First-principles data

Formula & Symmetry & Case & Theory & Remark & Result \\
\hline
beta-gallium oxide & C2/m, no. 12 & vanadium-on-gallium substitution, Ga site with 6 O ligands, mean bond length 2.00 Å, net spin moment 0 μB when the charge is +2 and 1 μB when it is +1, metastable geometry at charge +2 & HISS & this method missed its lab check & charge-state transition level (2+/+) referenced to the VBM 1.11 eV; charge-state transition level (2+/+) under the CBM 4.28 eV \\
glassy In$_2$O$_3$ & - & O atom (bonded to 3 In at 2.09 to 2.16 Å) (the higher in coupling of 2 such), pristine, quenched model 7 & r2SCAN with semicore states & such values missed their lab check; a learned potential made the glass & ¹⁷O quadrupole coupling constant (C_Q) 6.58 MHz \\
reaction Al(MeCp)I2* → AlI2* + (MeCp)* on Al-terminated D023-ZrAl3(110) & - & - & RPBE//rev-vdW-DF2 & - & E$_a$ from the adsorbed reactant 0.20 eV; E$_{TS}$ − E(gas-phase reactant) -0.80 eV \\
rhombohedral barium titanate & - & palladium-on-barium substitution (Pd$_\text{Ba}$) & DFT-r2SCAN & - & QTAIM charge of the Pd atom with the defect in the +2 charge state 1.38 e; QTAIM charge of the Pd atom with the defect in the +1 charge state 1.13 e; QTAIM charge of the Pd atom with the defect in the 0 charge state 0.84 e; QTAIM charge of the Pd atom with the defect in the -1 charge state 0.65 e; QTAIM charge of the Pd atom with the defect in the -2 charge state 0.29 e \\